DFT results

YCrSbO6 in P-31c
functional: r2SCAN+U
density ρ: 5.42 g/cm^3

Ba4Sr5Ca4 in I4/m
functional: DFT-r2SCAN
density ρ: 2.66 g/cm^3